Calculations on Co2Al9 in P21/c (at 600 K) with DFT (r2SCAN) yield a heat-carrier mean free path (median) of 18 nm, a median group velocity vg of the heat carriers of 4.2 km/s and a median phonon lifetime (heat-carrying modes) of 3.2 ps.